DFT results

Formula & Symmetry & Functional & Remark & Result \\
\hline
AlCa3As3 & Pnma & r2SCAN with spin–orbit coupling & The undoped crystal's own electrons and holes change the coefficient by 10 μV/K or more up to 10¹⁸ per cm³ at 900 K, and the second set's often at heavier doping and lower temperature too. Those values hang on the gap, and on giving electrons and holes the same relaxation time. r2SCAN usually makes a gap too narrow. HSE06 gives these bands a gap of 1.26 eV & electrical conductivity per relaxation time σ/τ of the undoped material at 600 K 0.00022 ×10¹⁸ per Ω m s; electrical conductivity per relaxation time σ/τ of the undoped material at 900 K 0.012 ×10¹⁸ per Ω m s \\
MgLu2Ge2 & P4/mbm & HSE06 with spin–orbit coupling & - & electrical conductivity per relaxation time σ/τ of the undoped material at 300 K 190 ×10¹⁸ per Ω m s; electrical conductivity per relaxation time σ/τ of the undoped material at 600 K 190 ×10¹⁸ per Ω m s; electrical conductivity per relaxation time σ/τ of the undoped material at 900 K 190 ×10¹⁸ per Ω m s \\
Ba2AlTe4 & P21/m & HSE06 with spin–orbit coupling & - & undoped conductivity-to-relaxation-time ratio in the third most conductive principal direction at 300 K 0.096 ×10¹⁸ per Ω m s; undoped conductivity-to-relaxation-time ratio in the third most conductive principal direction at 600 K 0.10 ×10¹⁸ per Ω m s; undoped conductivity-to-relaxation-time ratio in the third most conductive principal direction at 900 K 0.13 ×10¹⁸ per Ω m s \\
Ga2Te3 & I41md & r2SCAN with spin–orbit coupling & The undoped crystal's own electrons and holes change the coefficient by 10 μV/K or more up to 10¹⁸ per cm³ at 900 K, and the second set's often at heavier doping and lower temperature too. Those values hang on the gap, and on giving electrons and holes the same relaxation time. r2SCAN usually makes a gap too narrow. HSE06 gives these bands a gap of 1.41 eV & ratio of a-axis electrical conductivity to relaxation time at 600 K without doping 0.00025 ×10¹⁸ per Ω m s; ratio of a-axis electrical conductivity to relaxation time at 900 K without doping 0.014 ×10¹⁸ per Ω m s; c-axis electrical conductivity per relaxation time σ/τ of the undoped material at 600 K 0.00016 ×10¹⁸ per Ω m s; c-axis electrical conductivity per relaxation time σ/τ of the undoped material at 900 K 0.0086 ×10¹⁸ per Ω m s \\
Cu3TaTe3Se & R3m & r2SCAN with spin–orbit coupling & The undoped crystal's own electrons and holes change the coefficient by 10 μV/K or more up to 10¹⁸ per cm³ at 900 K, and the second set's often at heavier doping and lower temperature too. Those values hang on the gap, and on giving electrons and holes the same relaxation time. r2SCAN usually makes a gap too narrow. HSE06 gives these bands a gap of 1.60 eV & electrical conductivity per relaxation time σ/τ of the undoped material at 600 K 8.1e-05 ×10¹⁸ per Ω m s; electrical conductivity per relaxation time σ/τ of the undoped material at 900 K 0.0062 ×10¹⁸ per Ω m s \\
Cd2Ge2As3P & C2 & r2SCAN with spin–orbit coupling & The undoped crystal's own electrons and holes change the coefficient by 10 μV/K or more up to 10¹⁸ per cm³ at 600 K and up to 10¹⁹ at 900 K, and the second set's often at heavier doping and lower temperature too. Those values hang on the gap, and on giving electrons and holes the same relaxation time. r2SCAN usually makes a gap too narrow. HSE06 gives these bands a gap of 0.83 eV & undoped conductivity-to-relaxation-time ratio in the third most conductive principal direction at 300 K 0.00015 ×10¹⁸ per Ω m s; undoped conductivity-to-relaxation-time ratio in the third most conductive principal direction at 600 K 0.031 ×10¹⁸ per Ω m s; undoped conductivity-to-relaxation-time ratio in the third most conductive principal direction at 900 K 0.24 ×10¹⁸ per Ω m s \\
ZnK4P2 & R-3m & r2SCAN with spin–orbit coupling & The undoped crystal's own electrons and holes change the coefficient by 10 μV/K or more up to 10¹⁸ per cm³ at 900 K, and the second set's often at heavier doping and lower temperature too. Those values hang on the gap, and on giving electrons and holes the same relaxation time. r2SCAN usually makes a gap too narrow. HSE06 gives these bands a gap of 1.69 eV & ratio of a-axis electrical conductivity to relaxation time at 900 K without doping 0.0031 ×10¹⁸ per Ω m s; c-axis electrical conductivity per relaxation time σ/τ of the undoped material at 900 K 0.0036 ×10¹⁸ per Ω m s \\
GaMgSm & P-62m & r2SCAN with spin–orbit coupling & The undoped crystal's own electrons and holes change the coefficient by 10 μV/K or more up to 10²⁰ per cm³ at 300 K, up to 10²¹ at 600 K and up to 10²¹ at 900 K, and the second set's often at heavier doping and lower temperature too. Those values, of which some even have their sign reversed, hang on the overlap, and on giving electrons and holes the same relaxation time. r2SCAN can close a real gap. In the DFT code and without spin-orbit coupling, HSE06 gives these bands no gap & ratio of a-axis electrical conductivity to relaxation time at 300 K without doping 18 ×10¹⁸ per Ω m s; ratio of a-axis electrical conductivity to relaxation time at 600 K without doping 20 ×10¹⁸ per Ω m s; ratio of a-axis electrical conductivity to relaxation time at 900 K without doping 24 ×10¹⁸ per Ω m s; c-axis electrical conductivity per relaxation time σ/τ of the undoped material at 300 K 57 ×10¹⁸ per Ω m s; c-axis electrical conductivity per relaxation time σ/τ of the undoped material at 600 K 59 ×10¹⁸ per Ω m s; c-axis electrical conductivity per relaxation time σ/τ of the undoped material at 900 K 66 ×10¹⁸ per Ω m s \\
Zn3CdSe4 & Amm2 & r2SCAN with spin–orbit coupling & - & electrical conductivity per relaxation time σ/τ of the undoped material at 900 K 0.00073 ×10¹⁸ per Ω m s \\
SrTe2 & I4/mcm & HSE06 with spin–orbit coupling & - & electrical conductivity per relaxation time σ/τ of the undoped material at 600 K 0.0029 ×10¹⁸ per Ω m s; electrical conductivity per relaxation time σ/τ of the undoped material at 900 K 0.082 ×10¹⁸ per Ω m s \\
B-V2O5 & C2/c & r2SCAN with spin–orbit coupling & - & electrical conductivity per relaxation time σ/τ of the undoped material at 900 K 0.00060 ×10¹⁸ per Ω m s \\
Ga4GeSb2Te & I-42m & HSE06 with spin–orbit coupling & - & electrical conductivity per relaxation time σ/τ of the undoped material at 600 K 0.0028 ×10¹⁸ per Ω m s; electrical conductivity per relaxation time σ/τ of the undoped material at 900 K 0.062 ×10¹⁸ per Ω m s \\
BiYbLi & Pnma & r2SCAN with spin–orbit coupling & The undoped crystal's own electrons and holes change the coefficient by 10 μV/K or more up to 10²¹ per cm³ at 300 K, up to 10²¹ at 600 K and up to 10²¹ at 900 K, and the second set's often at heavier doping and lower temperature too. Those values, of which some even have their sign reversed, hang on the overlap, and on giving electrons and holes the same relaxation time. r2SCAN can close a real gap; The holes are so heavy that they may hop rather than move in bands, which the calculation assumes & c-axis electrical conductivity per relaxation time σ/τ of the undoped material at 300 K 36 ×10¹⁸ per Ω m s; c-axis electrical conductivity per relaxation time σ/τ of the undoped material at 600 K 66 ×10¹⁸ per Ω m s; c-axis electrical conductivity per relaxation time σ/τ of the undoped material at 900 K 89 ×10¹⁸ per Ω m s \\
WGe2 & Pnma & HSE06 with spin–orbit coupling & - & ratio of a-axis electrical conductivity to relaxation time at 300 K without doping 24 ×10¹⁸ per Ω m s; ratio of a-axis electrical conductivity to relaxation time at 600 K without doping 28 ×10¹⁸ per Ω m s; ratio of a-axis electrical conductivity to relaxation time at 900 K without doping 33 ×10¹⁸ per Ω m s; ratio of b-axis electrical conductivity to relaxation time at 300 K without doping 38 ×10¹⁸ per Ω m s; ratio of b-axis electrical conductivity to relaxation time at 600 K without doping 40 ×10¹⁸ per Ω m s; ratio of b-axis electrical conductivity to relaxation time at 900 K without doping 43 ×10¹⁸ per Ω m s \\
Cu2BaSe2 & I4/mmm & HSE06 with spin–orbit coupling & - & ratio of a-axis electrical conductivity to relaxation time at 600 K without doping 7.9e-05 ×10¹⁸ per Ω m s; ratio of a-axis electrical conductivity to relaxation time at 900 K without doping 0.0075 ×10¹⁸ per Ω m s; c-axis electrical conductivity per relaxation time σ/τ of the undoped material at 600 K 4.6e-05 ×10¹⁸ per Ω m s; c-axis electrical conductivity per relaxation time σ/τ of the undoped material at 900 K 0.0025 ×10¹⁸ per Ω m s \\
CdSb2 & I4122 & r2SCAN with spin–orbit coupling & The undoped crystal's own electrons and holes change the coefficient by 10 μV/K or more up to 10¹⁸ per cm³ at 300 K, up to 10¹⁹ at 600 K and up to 10²⁰ at 900 K, and the second set's often at heavier doping and lower temperature too. Those values, of which some even have their sign reversed, hang on the gap, and on giving electrons and holes the same relaxation time. r2SCAN usually makes a gap too narrow. HSE06 gives these bands a gap of 0.34 eV & electrical conductivity per relaxation time σ/τ of the undoped material at 300 K 0.067 ×10¹⁸ per Ω m s; electrical conductivity per relaxation time σ/τ of the undoped material at 600 K 0.86 ×10¹⁸ per Ω m s; electrical conductivity per relaxation time σ/τ of the undoped material at 900 K 3.0 ×10¹⁸ per Ω m s \\